Calculated properties

| Compound | Space group | System | Method | Remark | Density of states within about 0.2 eV of the Fermi energy [states/eV per atom] |
|---|---|---|---|---|---|
| Sr2PtZn(1 0 0) | P21/m | 11.5 Å film | r²SCAN | doubtful | 0.439 |